Simulation summary

ordered Rb<sub>0.75</sub>K<sub>0.25</sub>F (Pm-3m, No. 221) was studied in r2SCAN + spin-orbit coupling, where its valence spin splitting equals 0.00 meV, its valence spin splitting coefficient α equals 0.00 eV Å, its conduction spin splitting equals 0.00 meV and its conduction spin splitting coefficient α equals 0.00 eV Å. Within r2SCAN + spin-orbit coupling, the francium potassium vanadium oxide FrK<sub>2</sub>VO<sub>4</sub> (I-42m, No. 121) is found to have a valence spin splitting of 0.00 meV and a conduction spin splitting of 0.00 meV. Within r2SCAN + spin-orbit coupling, the calcium silver antimonide CaAgSb (Pnma, No. 62) is found to have a valence spin splitting of 0.00 meV, a valence spin splitting coefficient α of 0.00 eV Å, a conduction spin splitting of 0.00 meV and a conduction spin splitting coefficient α of 0.00 eV Å. β-B<sub>3</sub>Si was studied in r2SCAN + spin-orbit coupling, where its valence spin splitting equals 0.00 meV, its valence spin splitting coefficient α equals 0.00 eV Å, its conduction spin splitting equals 0.00 meV and its conduction spin splitting coefficient α equals 0.00 eV Å.